Simulation summary

Task: estimate the AM05 result for the Ca_i (q = 0) defect in RbCaVCl6 (P312, no. 149) (27-atom cell).
Answer: total spin moment per cell 8 μB and max. atomic spin moment ms 2.428 μB

Task: estimate the PET-OMat-S (machine-learned potential) result for Nb3GaN (Cmcm, no. 63).
Answer: cell volume per atom 14.9 Å³ per atom

Task: estimate the DFT (PBEsol) result for Ti5Ge2Si (Fmmm, no. 69).
Answer: DOS near EF (about ±0.4 eV) 1.036 states/eV per atom

Task: estimate the r2SCAN meta-GGA result for MgZnSiO4 (Cm).
Answer: me* 0.40 mₑ

Q: What does HSE06 hybrid DFT give for the Pt3Sn(10-10) surface (P6_3/mmc, no. 194) (9.8 Å film)?
A: The DOS near EF (about ±0.2 eV) is 0.456 states/eV per atom.

Q: What does PET-OMat-S (machine-learned potential) give for Ta3NbAs4Se4 (C2, no. 5) (remark: doubtful: the cell and its end members may not have kept one structure)?
A: The ΔE_mix vs. Immm TaAsSe and Immm NbAsSe is -0.628 meV per atom.

Task: estimate the HSE06 hybrid DFT result for the V_Nb (q = 0) defect (site 3 of 3) in Nb5Ru (P4/mmm, no. 123) (24-atom cell).
Answer: DOS near EF (about ±0.4 eV) 0.684 states/eV per atom

Task: estimate the DFT-LDA result for the YCuS2(001) surface (P2_12_12_1, no. 19) (12.4 Å film) (remark: doubtful: it includes the strain energy of another functional's geometry).
Answer: E_surf 0.84 J m-2